Calculations on an S atom (bonded to 3 Mo at 2.39 to 2.40 Å; 2.9 Å from the defect's centre; 1.5 Å into the monolayer MoS2 from the interface) at an O vacancy (charge +2; 1.1 Å into the amorphous HfO2 from the interface) in a stack of HfO2 (amorphous) on MoS2 (monolayer) with HSE06 ΔSCF on HSE06+D3(BJ) geometries (remark: atoms' shifts narrowly missed their lab check; one small model of the interface; the defect has rebonded away from its first site) yield a S 2p BE shift vs. the same atom without the defect of 0.30 eV. Calculations on a complex of S replacing O and S replacing O (S_{O}–S_{O}) in m-hafnium(IV) oxide (charge 0, on the O site with 3 Hf at 2.04 to 2.14 Å, atom: S with 6 Hf at 2.42 to 3.24 Å, 7 O at 2.64 to 2.92 Å and 1 S at 2.92 Å, part of the defect) with PBEsol ΔSCF on r²SCAN geometries (remark: such values missed their lab check, which had only other elements) yield a S 2p BE shift referenced to the sulfur-on-oxygen defect with charge 0 of -0.07 eV. With PBEsol ΔSCF on r²SCAN geometries, we obtain for a complex of N replacing C and S replacing C (N_{C}–S_{C}) in 4H-carborundum (4H polytype, charge +1, on the C site with 4 Si at 1.88 to 1.90 Å and the C site with 4 Si at 1.89 Å, atom: S with 4 Si at 2.16 to 2.48 Å, part of the defect) (remark: such values missed their lab check, which had only other elements) a S 2p BE shift referenced to the sulfur-on-carbon defect with charge +2 of -0.95 eV. With HSE06 ΔSCF on r²SCAN geometries, we obtain for Ge on Al's site next to S on N's site in wurtzite AlN (P63mc) (charge -2, atom: S with 3 Al at 2.20 to 2.25 Å and 1 Ge at 2.32 Å, part of the defect) (remark: such values missed their lab check, which had only other elements) a S 2p BE shift referenced to the sulfur-on-nitrogen defect with charge +1 of -1.36 eV. Calculations on a complex of Ag replacing Zn and a S vacancy (Ag_{Zn}–V_{S}) in zinc-blende ZnS (charge +1, atom: S with 3 Zn at 2.28 to 2.31 Å and 1 Ag at 2.42 Å, 2.4 Å from the defect) with HSE06 ΔSCF on r²SCAN geometries (remark: such values missed their lab check, which had only other elements) yield a S 2p core-level binding energy shift from the defect-free crystal of -0.06 eV. With r²SCAN ΔSCF, we obtain for a complex of S replacing As and a Ga vacancy (S_{As}–V_{Ga}) in zinc-blende gallium monoarsenide (F-43m, #216) (charge -2, atom: S with 3 Ga at 2.37 Å, part of the defect) (remark: such values missed their lab check, which had only other elements; one k-point can split like atoms by about 0.3 eV) a S 2p BE shift referenced to the sulfur-on-arsenic defect with charge +1 of -1.22 eV, a S 2p initial-state CLS vs. S_As (q = +1) of -1.37 eV and a final-state component of the S 2p CLS (vs. S_As with q = +1) of 0.15 eV.